Cr$_{2}$VNb$_{2}$N$_{5}$ (P1, triclinic), Cm site ordering by r2SCAN meta-GGA -> density 6.983 g/cm³, mean distance to the nearest neighbour 2.079 Å
Nb$_{6}$PdPt (Pm$\bar{3}$, cubic) by DFT (PBEsol) -> formation energy -0.3 eV/atom
A15 Ti$_{3}$Ir by HSE06 hybrid DFT -> density of states within about 0.2 eV of the Fermi level 0.817 states/eV per atom
Zr$_{2}$Nb$_{3}$CrN$_{6}$ (P3m1, trigonal), spins antiparallel between neighbouring (0001) planes by DFT (PBEsol) -> density 7.834 g/cm³, mean distance to the nearest neighbour 2.173 Å
Cu2HfSSe2 (C2/m) by HSE06 hybrid DFT -> formation energy -1.0 eV/atom
FePtAl2 (P4/mmm) by SevenNet-0 (machine-learned potential) (remark: without LO-TO splitting) -> highest zone-center phonon frequency 366 cm-1
Pt$_{4}$HgCu$_{5}$ (P4/mmm, tetragonal) by vdW-DF-C09 -> density of states within about 0.2 eV of the Fermi level 0.650 states/eV per atom
AgIn$_{5}$ (Cmmm, orthorhombic), (100)-plane biaxial strain: +0.8% by vdW-DF-cx -> density of states within about 0.2 eV of the Fermi level 0.436 states/eV per atom